crystal	symmetry	system	method	paramagnetic-phase gap from DMFT optics [eV]	DMFT-calculated reflectivity R at λ = 633 nm [%]	optical absorption coefficient α at λ = 633 nm (DMFT) [per μm]	photon energy at α = 5 × 10⁴ cm⁻¹ for an insulator in DMFT [eV]	α_sol (200 nm insulator film, DMFT) [%]
Ta2VO6	P42/mnm	double counting: following, bands: r2scan, kelvin: 600, wavelength: 633	r2SCAN+DMFT at 600 K with no U on the anions	2.0	18	0.0	2.3	24